Calculated properties

At the PBE level, Cu5Co4Ni (P4/mmm) shows a calculated band-gap energy of 0.00 eV.